{"formula": "densified a-SiO2", "case": "one NO molecule", "xc": "PBE0-D3(BJ) on r2SCAN+rVV10 geometries", "remark": "not checked against measurements; the glass is a bond-switching model; the search can miss sites where the gas takes an electron or reacts; in some cells a lower path may be missing", "median percolation barrier for permeation through 5 glass cells, each measured from the free gas [eV]": 1.72, "energy barrier for diffusion along the easiest path through the glass (highest point minus lowest-energy site, median of 5 supercells) [eV]": 1.74}
{"formula": "organosilicate glass (SiCOH) with CH3/Si = 2/3 (Si27C18O45H54 model)", "case": "one CH4 molecule, bottleneck of one cell, d(center–nearest atom) = 1.69 Å in the unperturbed host, guest–host d_min = 2.03 Å for H···H", "xc": "r2SCAN on r2SCAN+rVV10 geometries", "remark": "not checked against measurements; the glass is a bond-switching model", "bottleneck energy of the easiest permeation path through the glass, relative to the permeant in vacuum [eV]": 0.85, "overall diffusion barrier along the optimal minimum-energy path (MEP) through the glass, referenced to the lowest-energy site [eV]": 0.84}